Calculated properties

| compound | space group | functional | remark | mixing energy relative to Na2AgCl3 and Na2AgI3 in the Immm structure [meV atom⁻¹] |
|---|---|---|---|---|
| Ag2Cl5INa4 | C2/m | HSE | doubtful: it includes the strain energy of another functional's geometry | 15.85 |